Simulation summary

* trigonal CsScMnCl6 in P312: DFT-PBEsol volume 31.2 Å³ per atom
* tetragonal NbNi8 in I4/mmm: DFT-r2SCAN lowest optical phonon at the zone centre (negative if imaginary) 164.6 cm⁻¹
* rhombohedral NiRhF6 in R-3, -2.4% (0001) biaxial strain: PBEsol+SOC magnetic moment 0.33 μB per atom
* CdI2-type VI2: rVV10 volume 32.3 Å³ per atom
* KNa3Te2 in P-4m2: DFT-PBEsol electron effective mass 0.23 electron masses
* triclinic HfSeS4 in P-1: r²SCAN+D3(BJ) highest zone-centre vibration of the computed cell 342.9 cm⁻¹
* hexagonal FeGeN2 in P63/mmc: DFT-r2SCAN lattice constant a 2.821 Å, lattice constant c 11.80 Å, density 6.389 g/cm³, mean distance to the nearest neighbour 1.919 Å
* cubic RuCuIr2 in Fm-3m: DFT (LDA) (remark: doubtful; without LO-TO splitting) highest zone-center phonon 202 cm⁻¹